Calculated properties

ωB97M-V/C-PCM//B3LYP-D4 with no outer waters gives the ligand-exchange equilibrium [Hf(OH)$_4$(H$_2$O)$_2$] + C$_7$H$_6$O$_2$ ⇌ [Hf(C$_7$H$_5$O$_2$)(OH)$_3$(H$_2$O)$_2$] + H$_2$O in water (ligand, in any protonation state: benzoate) (remark: not checked against measurements, and ωB97M-V/SMD's mean absolute error on binding constants is 9.3 log units) a log10(K$_{eq}$) at T = 25 °C of 4.6.
binary-encounter-Bethe (BEB) theory on G0W0 levels//ωB97X-D3(BJ) predicts that gaseous SnCl2(AsH3) (name: (arsine)dichlorotin) (remark: not checked against measurements) has a position of the maximum in the electron ionisation cross-section of 59 eV.
PBEsol on HSE06 geometries predicts that Al on Ge's site next to Si on Ge's site in rutile GeO2 in P42/mnm (charge 0, spin 1/2, about Cs symmetry, nucleus: Ge with 6 O at 1.83 to 2.02 Å, 2.02 Å from the atom with the most spin) (remark: the isotropic part lacks core polarization) has a ⁷³Ge Fermi contact hyperfine interaction of 6.34 MHz and a b(⁷³Ge) (hyperfine tensor with A∥ = a + 2b) of 0.16 MHz.
rev-vdW-DF2 predicts that SiH$_3$SiH$_2$ on acac-precovered Mo(110) (2.3 acac/nm²) (1.75 nm² cell, acac: acetylacetonate) (remark: this method missed its lab check on clean surfaces; an adsorbed state may be short-lived; the layer has a lower arrangement that the search missed) has a formation energy w.r.t. SiH$_4$(g) + H$_2$(g) of -2.05 eV.
r²SCAN gives an O atom (bonded to 3 Ga; 2.73 Å from the defect) at an O vacancy holding two H (charge +2; as one H on metal and a hydroxyl; the missing O was bonded to 2 Ga and 1 Zn; nearest metals Ga at 1.6 Å, Zn at 2.7 Å, Ga at 2.8 Å, Ga at 2.8 Å and Ga at 3.1 Å) in amorphous mixed oxide of indium, gallium and zinc in the atomic proportions 1:2:1 (remark: not checked against measurements; a learned potential made the glass; without the cell's charged background, about 0.2 eV higher per unit of positive charge; with the core hole its sign may differ) an O 1s XPS binding energy shift (initial-state approximation) referenced to the mean of all O sites in the defect-free film of 0.41 eV and an O 1s binding energy shift in the initial-state approximation, relative to the same atom without the defect of 0.13 eV.
HSE06 ΔSCF predicts that a Zn atom (bonded to 4 O at 1.87 to 2.16 Å; 2.3 Å from the defect's centre; 0.8 Å into the amorphous InGaZnO4 from the interface) at an O vacancy (charge +2; 0.2 Å into the amorphous InGaZnO4 from the interface) in a stack of amorphous Al$_2$O$_3$/amorphous InGaZnO$_4$ heterostructure (remark: atoms' shifts narrowly missed their lab check; one small model of the interface; includes a wider rearrangement of the stack) has a Zn 2p binding energy shift with respect to the same atom without the defect of 0.90 eV.
PBEsol predicts that the rock-salt phase of Al$_{0.75}$Sc$_{0.25}$N containing 8.33 at.% Si (cation basis) and 8.33 at.% C (anion basis) (stress-free, one quasi-random Al32Sc12Si4C4N44 cell) (remark: the same calculation in r2SCAN+rVV10 missed its lab check) has a ΔE vs. wurtzite (B4) of 167.6 meV per formula unit.
r2SCAN+rVV10 predicts that one Zn atom on free-standing monolayer 1T-TiS2 with one S vacancy in the upper face (at the transition state for passing through) has an atom height above the monolayer mid-plane of -0.16 Å, a Bader charge of Zn of 0.36 e, a shortest Zn-S distance of 2.29 Å, a shortest Zn-Ti distance of 2.49 Å and an energy required to deform the sheet of 1.04 eV.
r2SCAN with HSE06 band edges predicts that a substitutional Bi impurity at the Y site in rhombohedral YOF in R$\bar{3}$m, #166 (remark: such peaks were too low in GaN) has a vertical emission energy for radiative electron capture by the +1 state of 4.26 eV.
ωB97M-V//ωB97X-D3(BJ) gives the gas-phase dissociation W(O)Et4⁻ → W(O)Et3⁻ + C2H5 (remark: not checked against measurements) a ΔE of dissociation at 0 K of 2.76 eV.
PBEsol ΔSCF on r2SCAN+rVV10 geometries gives a C atom (bonded to 3 H and C; one of 2 alike) of intact adsorbed acetylacetone (enol) on bare AlN(10$\bar{1}$0) surface (coverage 1.08 per nm²) (remark: not checked against measurements; at best metastable, as a reacted form is lower) a core-level shift of C 1s with respect to the C bonded to 3 H and C in gaseous acetylacetone, averaged over 2 such atoms of -1.00 eV.
PBEsol on HSE06 geometries gives a substitutional Cl impurity at the C site adjacent to a substitutional vanadium impurity at the Si site in 4H-SiC (4H polytype, charge +2, spin 1, on the quasi-cubic site of C and the quasi-cubic site of Si, about C3v symmetry, nucleus: C with 3 Si at 1.84 to 1.85 Å and 1 V at 1.98 Å, 1.98 Å from the atom with the most spin, mean of 3 alike) a carbon-13 contact hyperfine coupling of -8.59 MHz, a b(¹³C) (where A∥ = a + 2b) of 1.85 MHz and a Voronoi atomic spin population ρ of 0.021 electrons.
RPBE on rescaled rev-vdW-DF2 geometries predicts that substitutional Zr replacing one Si atom in the outermost plane of the Si-terminated MnP-type RhSi(011) surface (axes b < a < c) (remark: the same calculation in rev-vdW-DF2 missed its lab check on pure metals; reference state: a whole plane shifted sideways, so it may depend on the slab's size) has a segregation energy E$_{seg}$ with respect to the same type of site at a depth of 4.2 Å (negative if this site is favoured) of -0.92 eV.
HSE06 predicts that a Zr atom (bonded to 6 O at 2.04 to 2.31 Å; 3.6 Å from the defect's centre; 3.6 Å into the amorphous ZrO2 from the interface) at an O vacancy (charge +2; 4.2 Å into the amorphous ZrO2 from the interface) in a stack of amorphous ZrO$_2$/amorphous Al$_2$O$_3$ heterostructure (remark: one small model of the interface; includes a wider rearrangement of the stack; atoms move off their sites) has a q$_{IAO}$(Zr) in the ground state of 1.61 e.
LAK ΔSCF on r2SCAN geometries predicts that an In atom (with a share of the trapped electrons; neighbours O at 2.09, 2.13, 2.17 and 2.32 Å; nearest metal Ga at 2.59 Å; 1.65 Å from the defect) at an O vacancy (charge 0; the missing O was bonded to 3 In and 1 Ga; nearest metals In at 1.7 Å, Ga at 2.1 Å, In at 2.3 Å, In at 2.4 Å and Ga at 3.0 Å) in amorphous In-Ga oxide (In:Ga = 1:2) (remark: not checked against measurements; a learned potential made the glass) has an In 3d core-level binding energy shift relative to the In average in the defect-free film of -0.41 eV.
r²SCAN predicts that Cl bound to the Ti vacancy in Ti$_5$Si$_3$ in P6$_3$/mcm, #193 (the lowest of the inequivalent Ti sites, Cl next to 5 Ti) has an energy quantum of the softest of the three localised chlorine vibrations with the host held fixed of 26 meV, an energy quantum of the second-highest of the three localised chlorine vibrations with the host held fixed of 38 meV and a highest Cl vibrational frequency ħω in the rigid-lattice approximation of 39 meV.
r2SCAN molecular dynamics gives one impact of a neutral 25 eV Cl atom on freestanding graphene (incident along the normal, on a line that passes 1.10 Å from C at the top and 1.11 Å from C at the top, slab at 0 K, depths below the host's highest atom, negative above it) (remark: one trajectory, not a mean) a projectile–nearest-atom separation at 52.9 fs of 2.25 Å, a projectile–nearest-atom separation at 73 fs of 2.80 Å and a projectile–nearest-atom separation at 90 fs of 3.36 Å.
r2SCAN+rVV10 predicts that defective rutile TiO$_2$ with 2 Ti substituted by W and 1 additional Ti atom removed in a cell of 16 formula units (lowest arrangement found, stress-free, space group Fmmm, the ideal rutile cell's axes a ≤ b) (remark: not checked against measurements) has a unit cell parameter a of 4.608 Å, a b of 4.608 Å, a unit cell parameter c of 2.944 Å, a V per formula unit of 31.26 Å³ and a max. cell-angle deviation from 90° of 0.4 degrees.
detailed balance with unit sticking on optB88-vdW//rev-vdW-DF2 gives Al(CH$_3$)Cl$_2$/Co(0001) (remark: the same calculation in rev-vdW-DF2 missed its lab check on binding energies; a bond is so stretched that an adsorbate may be little more than its pieces; some starts fell apart, so it may be short-lived) a desorption rate constant at 200 °C, log10(k/s⁻¹) of -1.7, a desorption rate constant at 300 °C, log10(k/s⁻¹) of 1.5 and a desorption rate constant at 400 °C, log10(k/s⁻¹) of 3.6.
r2SCAN ΔSCF on r2SCAN+rVV10 geometries predicts that a surface Hf atom (bonded to 4 O and 2 F, and to Cl of the adsorbate; 1.1 Å below the adsorbate-free surface's top heavy atom) beside intact adsorbed Cl2 on fluorinated m-HfO$_2$(001) with 7.6 bridging F/nm² (coverage 0.95 per nm²) (remark: its lab check passed, but had no case like this; one of several forms of this termination; the surface is metastable, as it has a lower form; less sure for a transition metal in a compound) has a Hf 4f7/2 BE shift from the substrate signal of 0.14 eV, a Hf 4f7/2 XPS shift due to initial-state effects, measured from the substrate's own peak of -0.08 eV and a screening component of the substrate-referenced hafnium 4f7/2 binding-energy shift of 0.22 eV.
r2SCAN+rVV10 gives the reaction O-H* + SiCl4 → O-SiCl3* + HCl (first ligand exchange) on hydroxylated bixbyite In$_2$O$_3$(111) bearing 3.4 bridging OH groups per nm² (1.78 nm² cell) (remark: the saddle covers only a later part of the step; so low a frequency is only rough) a lower limit for the imaginary reaction-coordinate frequency of the activated complex of 85 cm^-1.
r2SCAN+rVV10 gives the band of the antisymmetric C-H stretch of CH3 bonded to N (the 2nd highest in wavenumber of 3 such; 4 modes per cell) at the reacting site after the step N-H* + Hf(NMe2)4 → N-Hf(NMe2)3* + HNMe2 on amorphous Si$_3$N$_4$ with 4.3 NH$_2$/nm² and 4.3 NH/nm² (1.2 nm² cell) (remark: not checked against measurements; one small patch, and a learned potential made the glass; the product may have lower forms) an absolute IR intensity A per cell (E-field perpendicular to the surface) of 10 km/mol.
rev-vdW-DF2 gives SiH3SiH2 adsorbed on Ni-terminated δ-Ni2Si(100) (axes b < a < c) precovered with 22.9 Ni per nm² (1.05 nm² cell) (remark: this method missed its lab check on clean surfaces; a pose with a barely broken bond is lower; an adsorbed state may be short-lived) a formation energy w.r.t. SiH$_4$(g) + H$_2$(g) of -2.90 eV.
rev-vdW-DF2//r2SCAN+rVV10 predicts that the reaction H2 → H* + H* (dissociative adsorption) on bare RuO$_2$(110) surface (1.18 nm² cell) (remark: not checked against measurements; its electronic state is in doubt; r2SCAN+rVV10's magnetism here may be an artefact) has a ΔE$_{ads}$ before reaction (negative if bound) of -0.50 eV, an energy of reaction, from isolated reactants to product of -0.95 eV and a ΔE$_{rxn}$ from the separated reactants to the product, at the most favourable site found of -1.87 eV.